| formula | space group | system | functional | result |
|---|---|---|---|---|
| Ta5S2 | I4/mmm | no spin | r2SCAN+rVV10 | density ρ 13.54 g cm⁻³; E_coh per atom 7.44 eV/atom; Fermi-level density of states 0.40 per eV per atom |
| BaC2N2 | Pnma, orthorhombic | - | r²SCAN | net magnetization 0.0 μB/atom |
| InScCs2Br6 | Fm-3m, cubic | - | r2SCAN+rVV10 | net magnetization 0.0 μB/atom |
| Rb2SiS3 | C2/m, monoclinic | - | derived from G0W0 with the Bethe-Salpeter equation (from r2SCAN) | calculated distance of the optical gap E_opt from 3.9 eV 0.08 eV |
| Be4Rb2SiAs2 | P2/m, monoclinic | - | r2SCAN+rVV10 | atomic volume 25 Å³/atom |
| U2ScB3N3 | Cmcm, orthorhombic | - | r²SCAN | density ρ 9.85 g cm⁻³; E_coh per atom 6.62 eV/atom; Fermi-level density of states 0.364 per eV per atom |
| MoBe4O3N2 | Pmn2_1, orthorhombic | - | r²SCAN | bulk modulus B 219 GPa |
| C8P4S3 | Cm | - | r2SCAN+rVV10 | net magnetization 0.0 μB/atom |